Relaxed structures from a DFT study of SiH3SiH2SiH2 adsorbed on Ni-terminated δ-Ni2Si(100) (axes b < a < c) precovered with 5.7 Cl per nm²

They can include metastable forms and reference structures, such as a clean host or a free molecule. Learned potentials proposed many of the starting structures, and made any amorphous part.

A slab (Cl6H7Ni48Si27), relaxed in rev-vdW-DF2 with the first 32 atoms held:
88
Lattice="10.2355 0 0 -0.551 10.2207 0 0 0 25" pbc="T T F"
Ni 0.311 1.679 6
Ni 7.85 4.234 6
Ni 5.154 6.789 6
Ni 2.457 9.344 6
Ni 4.737 0.949 6.646
Ni 2.041 3.504 6.646
Ni 9.58 6.059 6.646
Ni 6.883 8.614 6.646
Si 9.008 0.055 6.872
Si 6.311 2.61 6.872
Si 3.615 5.165 6.872
Si 0.918 7.72 6.872
Si 2.542 1.332 7.232
Si -0.155 3.887 7.232
Si 7.384 6.443 7.232
Si 4.687 8.998 7.232
Ni 8.507 2.226 7.459
Ni 5.81 4.782 7.459
Ni 3.114 7.337 7.459
Ni 0.417 9.892 7.459
Ni 6.777 0.401 8.104
Ni 4.081 2.956 8.104
Ni 1.384 5.511 8.104
Ni 8.923 8.067 8.104
Ni 0.762 2.154 8.508
Ni 8.3 4.709 8.508
Ni 5.604 7.264 8.508
Ni 2.907 9.819 8.508
Ni 9.268 0.329 9.154
Ni 6.571 2.884 9.154
Ni 3.874 5.439 9.154
Ni 1.178 7.994 9.154
Si 4.988 1.212 9.301
Si 2.289 3.765 9.297
Si 9.826 6.322 9.28
Si 7.134 8.876 9.284
Si 6.062 5.047 9.744
Si 8.738 2.49 9.786
Si 3.363 7.588 9.783
Si 0.672 10.162 9.75
Ni 2.796 1.598 9.944
Ni 0.077 4.143 9.904
Ni 7.63 6.699 9.916
Ni 4.938 9.248 9.903
Ni 4.535 3.419 10.532
Ni 1.804 5.951 10.541
Ni 7.198 0.859 10.56
Ni 9.361 8.526 10.556
Ni 2.464 9.369 11.049
Ni 0.322 1.678 11.054
Ni 7.822 4.26 11.112
Ni 5.194 6.792 11.077
Ni 4.756 0.887 11.54
Ni 1.967 3.501 11.534
Ni 9.548 6.049 11.519
Ni 6.882 8.584 11.524
Si 8.989 0.014 11.892
Si 3.568 5.099 11.924
Si 0.879 7.695 11.883
Si 6.244 2.578 11.999
Si 2.511 1.296 12.249
Si 10.005 3.865 12.254
Si 7.342 6.399 12.286
Ni 3.079 7.291 12.325
Si 4.669 8.935 12.253
Ni 8.46 2.187 12.378
Ni 5.743 4.763 12.519
Ni 0.402 9.87 12.462
Ni 4.054 2.95 12.865
Ni 6.829 0.389 13.011
Ni 1.368 5.562 12.991
Ni 8.962 8.103 13.006
H 5.621 5.193 14.069
Cl 0.063 4.372 14.421
Cl 5.116 9.257 14.424
Cl 8.177 1.489 14.51
Cl 2.613 6.806 14.48
Cl 7.78 6.861 14.464
Si 3.099 1.949 14.581
Cl -0.031 9.291 14.566
Si 5.005 3.819 14.738
H 6.213 3.091 15.228
H 3.687 0.797 15.322
H 1.897 2.469 15.288
H 2.594 4.827 16.706
Si 4.081 4.791 16.694
H 4.648 6.154 16.913
H 4.548 3.887 17.791

A slab (Cl6H7Ni48Si27), relaxed in rev-vdW-DF2 with the first 32 atoms held:
88
Lattice="10.2355 0 0 -0.551 10.2207 0 0 0 25" pbc="T T F"
Ni 0.311 1.679 6
Ni 7.85 4.234 6
Ni 5.154 6.789 6
Ni 2.457 9.344 6
Ni 4.737 0.949 6.646
Ni 2.041 3.504 6.646
Ni 9.58 6.059 6.646
Ni 6.883 8.614 6.646
Si 9.008 0.055 6.872
Si 6.311 2.61 6.872
Si 3.615 5.165 6.872
Si 0.918 7.72 6.872
Si 2.542 1.332 7.232
Si -0.155 3.887 7.232
Si 7.384 6.443 7.232
Si 4.687 8.998 7.232
Ni 8.507 2.226 7.459
Ni 5.81 4.782 7.459
Ni 3.114 7.337 7.459
Ni 0.417 9.892 7.459
Ni 6.777 0.401 8.104
Ni 4.081 2.956 8.104
Ni 1.384 5.511 8.104
Ni 8.923 8.067 8.104
Ni 0.762 2.154 8.508
Ni 8.3 4.709 8.508
Ni 5.604 7.264 8.508
Ni 2.907 9.819 8.508
Ni 9.268 0.329 9.154
Ni 6.571 2.884 9.154
Ni 3.874 5.439 9.154
Ni 1.178 7.994 9.154
Si 2.292 3.754 9.315
Si 9.825 6.322 9.268
Si 7.133 8.898 9.314
Si 5.003 1.225 9.38
Si 3.362 7.6 9.744
Si 8.721 2.473 9.798
Si 6.059 5.031 9.753
Si 0.676 10.144 9.766
Ni 0.072 4.141 9.896
Ni 7.622 6.71 9.885
Ni 4.939 9.268 9.923
Ni 2.798 1.585 9.97
Ni 7.184 0.88 10.636
Ni 4.591 3.374 10.583
Ni 1.807 5.969 10.555
Ni 9.331 8.53 10.576
Ni 0.374 1.732 10.981
Ni 5.168 6.805 11.04
Ni 2.57 9.379 11.049
Ni 7.818 4.251 11.074
Ni 9.554 6.055 11.509
Ni 1.961 3.516 11.563
Ni 6.832 8.635 11.564
Ni 4.822 0.934 11.657
Si 3.602 5.109 11.792
Si 0.904 7.717 11.849
Si 8.438 10.211 11.972
Si 7.36 6.446 12.139
Si -0.199 3.885 12.243
Ni 0.408 9.864 12.229
Si 2.604 1.369 12.346
Ni 8.496 2.158 12.271
Si 4.613 8.921 12.268
Ni 3.056 7.227 12.397
Si 6.266 2.552 12.496
Ni 5.774 4.799 12.562
Ni 4.03 3.035 12.905
Ni 1.218 5.576 13.019
Ni 8.854 7.99 13.044
Ni 6.926 0.305 13.216
H 3.232 7.513 13.925
Cl 1.804 0.434 14.211
Cl 9.59 2.983 14.198
H 1.756 4.817 14.298
Si 6.818 5.851 14.347
Cl 4.763 9.336 14.448
H 3.761 3.02 14.454
Cl -0.109 6.84 14.536
Si 4.613 4.498 14.555
Si 2.867 6.036 14.571
Cl 8.093 9.543 14.558
Cl 6.613 2.027 14.776
H 7.841 5.088 15.104
H 6.22 6.962 15.143
H 5.199 4.227 15.91
H 2.435 6.605 15.885

A slab (Cl6H7Ni48Si27), relaxed in rev-vdW-DF2 with the first 32 atoms held:
88
Lattice="10.2355 0 0 -0.551 10.2207 0 0 0 25" pbc="T T F"
Ni 0.311 1.679 6
Ni 7.85 4.234 6
Ni 5.154 6.789 6
Ni 2.457 9.344 6
Ni 4.737 0.949 6.646
Ni 2.041 3.504 6.646
Ni 9.58 6.059 6.646
Ni 6.883 8.614 6.646
Si 9.008 0.055 6.872
Si 6.311 2.61 6.872
Si 3.615 5.165 6.872
Si 0.918 7.72 6.872
Si 2.542 1.332 7.232
Si -0.155 3.887 7.232
Si 7.384 6.443 7.232
Si 4.687 8.998 7.232
Ni 8.507 2.226 7.459
Ni 5.81 4.782 7.459
Ni 3.114 7.337 7.459
Ni 0.417 9.892 7.459
Ni 6.777 0.401 8.104
Ni 4.081 2.956 8.104
Ni 1.384 5.511 8.104
Ni 8.923 8.067 8.104
Ni 0.762 2.154 8.508
Ni 8.3 4.709 8.508
Ni 5.604 7.264 8.508
Ni 2.907 9.819 8.508
Ni 9.268 0.329 9.154
Ni 6.571 2.884 9.154
Ni 3.874 5.439 9.154
Ni 1.178 7.994 9.154
Si 4.986 1.209 9.271
Si 2.29 3.771 9.29
Si 9.844 6.326 9.301
Si 7.133 8.887 9.286
Si 8.761 2.472 9.768
Si 6.066 5.045 9.762
Si 3.336 7.602 9.788
Si 0.658 10.148 9.759
Ni 2.787 1.587 9.899
Ni 0.094 4.143 9.903
Ni 7.646 6.713 9.867
Ni 4.919 9.25 9.898
Ni 7.207 0.839 10.549
Ni 4.522 3.408 10.55
Ni 1.796 5.98 10.575
Ni 9.379 8.511 10.605
Ni 7.881 4.231 11.046
Ni 5.157 6.79 11.048
Ni 0.345 1.703 11.067
Ni 2.42 9.363 11.128
Ni 4.718 0.931 11.509
Ni 2.037 3.479 11.532
Ni 9.591 6.006 11.542
Ni 6.806 8.587 11.516
Si 6.282 2.573 11.888
Si 3.593 5.118 11.888
Si 8.367 10.184 11.961
Si 7.36 6.386 12.12
Si 0.819 7.692 12.124
Si 2.532 1.314 12.246
Si 4.603 8.965 12.243
Si -0.181 3.828 12.253
Ni 8.474 2.167 12.36
Ni 5.812 4.764 12.422
Ni 3.062 7.282 12.374
Ni 0.322 9.92 12.455
Ni 6.752 0.436 13.003
Ni 4.149 3.005 13.002
Ni 1.398 5.507 13.029
Ni 8.808 7.97 13.017
H 0.715 0.235 14.098
H 7.724 7.518 14.149
Cl 2.953 1.763 14.44
Cl 0.17 4.203 14.443
Cl 4.914 9.413 14.423
Cl 8.029 1.614 14.515
Cl 5.454 4.193 14.537
Cl 2.876 6.473 14.501
Si 0.154 8.933 14.51
H 1.429 8.513 15.145
Si 8.443 8.181 15.454
H 7.452 9.213 15.861
H 7.876 5.203 16.47
Si 8.687 6.366 16.928
H -0.108 5.997 17.021
H 8.207 6.835 18.262

A slab (Cl6H7Ni48Si27), relaxed in rev-vdW-DF2 with the first 32 atoms held:
88
Lattice="10.2355 0 0 -0.551 10.2207 0 0 0 25" pbc="T T F"
Ni 0.311 1.679 6
Ni 7.85 4.234 6
Ni 5.154 6.789 6
Ni 2.457 9.344 6
Ni 4.737 0.949 6.646
Ni 2.041 3.504 6.646
Ni 9.58 6.059 6.646
Ni 6.883 8.614 6.646
Si 9.008 0.055 6.872
Si 6.311 2.61 6.872
Si 3.615 5.165 6.872
Si 0.918 7.72 6.872
Si 2.542 1.332 7.232
Si -0.155 3.887 7.232
Si 7.384 6.443 7.232
Si 4.687 8.998 7.232
Ni 8.507 2.226 7.459
Ni 5.81 4.782 7.459
Ni 3.114 7.337 7.459
Ni 0.417 9.892 7.459
Ni 6.777 0.401 8.104
Ni 4.081 2.956 8.104
Ni 1.384 5.511 8.104
Ni 8.923 8.067 8.104
Ni 0.762 2.154 8.508
Ni 8.3 4.709 8.508
Ni 5.604 7.264 8.508
Ni 2.907 9.819 8.508
Ni 9.268 0.329 9.154
Ni 6.571 2.884 9.154
Ni 3.874 5.439 9.154
Ni 1.178 7.994 9.154
Si 4.989 1.209 9.304
Si 2.286 3.768 9.309
Si 9.83 6.319 9.31
Si 7.129 8.879 9.298
Si 8.753 2.485 9.769
Si 6.044 5.037 9.78
Si 3.365 7.603 9.755
Si 0.659 10.139 9.78
Ni 2.784 1.589 9.903
Ni 7.626 6.698 9.902
Ni 4.93 9.253 9.931
Ni 0.084 4.138 9.952
Ni 7.206 0.847 10.54
Ni 1.806 5.96 10.525
Ni 4.51 3.403 10.563
Ni 9.348 8.517 10.566
Ni 0.379 1.712 11.018
Ni 7.878 4.296 11.017
Ni 5.184 6.798 11.086
Ni 2.465 9.379 11.082
Ni 4.686 0.93 11.543
Ni 6.869 8.564 11.534
Ni 2.042 3.474 11.561
Ni 9.535 6.055 11.562
Si 8.948 0.008 11.94
Si 6.273 2.543 11.933
Si 3.566 5.138 11.987
Si 0.876 7.672 11.994
Ni 8.487 2.199 12.232
Si 2.491 1.309 12.269
Si -0.114 3.937 12.345
Si 7.352 6.396 12.271
Ni 3.087 7.326 12.318
Si 4.651 8.958 12.291
Ni 5.783 4.732 12.361
Ni 0.372 9.864 12.366
Ni 6.77 0.391 12.884
Ni 1.406 5.561 12.915
Ni 4.095 2.985 13.018
Ni 8.934 8.086 13.027
Cl 9.295 3.049 14.213
Cl 2.84 1.744 14.444
Cl 7.699 6.798 14.447
Cl 5.639 3.904 14.474
H 1.448 5.511 14.527
Si 2.714 6.61 14.488
Cl -0.298 9.53 14.508
Cl 5.207 9.521 14.507
H 3.837 5.755 14.992
H 2.368 9.487 15.973
Si 2.247 8.042 16.311
H 0.883 7.747 16.847
H 5.256 7.548 17.192
Si 3.916 7.387 17.832
H 3.721 5.948 18.18
H 3.869 8.201 19.083

A slab (Cl6H7Ni48Si27), relaxed in rev-vdW-DF2 with the first 32 atoms held:
88
Lattice="10.2355 0 0 -0.551 10.2207 0 0 0 25" pbc="T T F"
Ni 0.311 1.679 6
Ni 7.85 4.234 6
Ni 5.154 6.789 6
Ni 2.457 9.344 6
Ni 4.737 0.949 6.646
Ni 2.041 3.504 6.646
Ni 9.58 6.059 6.646
Ni 6.883 8.614 6.646
Si 9.008 0.055 6.872
Si 6.311 2.61 6.872
Si 3.615 5.165 6.872
Si 0.918 7.72 6.872
Si 2.542 1.332 7.232
Si -0.155 3.887 7.232
Si 7.384 6.443 7.232
Si 4.687 8.998 7.232
Ni 8.507 2.226 7.459
Ni 5.81 4.782 7.459
Ni 3.114 7.337 7.459
Ni 0.417 9.892 7.459
Ni 6.777 0.401 8.104
Ni 4.081 2.956 8.104
Ni 1.384 5.511 8.104
Ni 8.923 8.067 8.104
Ni 0.762 2.154 8.508
Ni 8.3 4.709 8.508
Ni 5.604 7.264 8.508
Ni 2.907 9.819 8.508
Ni 9.268 0.329 9.154
Ni 6.571 2.884 9.154
Ni 3.874 5.439 9.154
Ni 1.178 7.994 9.154
Si 4.992 1.208 9.324
Si 2.285 3.771 9.324
Si 9.832 6.321 9.318
Si 7.133 8.88 9.322
Si 0.661 10.149 9.747
Si 8.742 2.487 9.783
Si 6.049 5.036 9.758
Si 3.361 7.588 9.78
Ni 2.793 1.596 9.934
Ni 7.632 6.701 9.908
Ni 0.071 4.139 9.956
Ni 4.93 9.239 9.952
Ni 4.521 3.418 10.544
Ni 7.196 0.847 10.561
Ni 1.803 5.953 10.556
Ni 9.364 8.529 10.587
Ni 0.373 1.669 11.01
Ni 5.241 6.8 11.039
Ni 2.447 9.41 11.008
Ni 7.84 4.32 11.051
Ni 4.729 0.893 11.566
Ni 1.986 3.48 11.564
Ni 9.527 6.078 11.572
Ni 6.915 8.555 11.577
Si 8.989 0.026 11.959
Si 6.254 2.555 12.033
Si 3.553 5.107 12.013
Si 0.892 7.692 11.964
Ni 8.489 2.221 12.208
Ni 3.11 7.321 12.198
Si 2.523 1.304 12.276
Si -0.138 3.962 12.339
Si 7.35 6.397 12.32
Si 4.767 9.02 12.33
Ni 5.76 4.755 12.475
Ni 0.412 9.883 12.491
Ni 4.07 2.954 12.887
Ni 6.85 0.399 12.955
Ni 1.393 5.571 12.951
Ni 9 8.132 13.074
H 5.769 5.133 14.034
Cl 9.314 3.058 14.187
Cl 3.893 8.201 14.174
Cl 7.818 6.831 14.479
Si 3.151 2.014 14.644
Cl -0.039 9.402 14.603
Si 5.139 3.776 14.73
Cl 6.994 0.208 15.052
H 6.342 2.99 15.137
Cl 1.31 5.623 15.064
H 1.953 2.572 15.331
H 3.738 0.855 15.38
H 4.063 6.353 16.375
Si 4.437 4.948 16.674
H 3.327 4.23 17.361
H 5.655 4.917 17.539
